First-principles data

[ωB97M-V with measured sublimation enthalpies] reaction NiCp(NO)(g) + 11 O3(g) → Ni(s) + 5 CO2(g) + 3/2 H2(g) + NO(g) + 11 O2(g) + H2O(g) (remark: this method missed its lab check): change in enthalpy on reaction, ΔH, at 298 K = -45.10 eV